* BiI3 on In2Se3-tet: HSE06 with a spin-orbit shift calculated lower sheet's gap 1.504 eV, calculated upper sheet's gap 2.035 eV